* C adatom on Ru(10-15): rev-vdW-DF2 shortest bond from adsorbate C to surface Ru 1.99 Å